DFT results

- amorphous InGaZnO4 quenched at 3 K/ps, nearest metal to an H on metal at an O vacancy holding two H (charge 0): r²SCAN (remark: such values missed their lab check, which had only other elements; a learned potential made the glass; some sites include a lasting rearrangement of the glass) mean abs(C_Q) of ¹¹⁵In over 5 sites where the atom is In 290 MHz, minimum magnitude of the ¹¹⁵In quadrupolar coupling constant C_Q over 5 In sites 155 MHz, maximum magnitude of the ¹¹⁵In quadrupolar coupling constant C_Q over 5 In sites 401 MHz, 1σ dispersion in the magnitude of C_Q (e²qQ/h) for ¹¹⁵In over 5 indium sites 102 MHz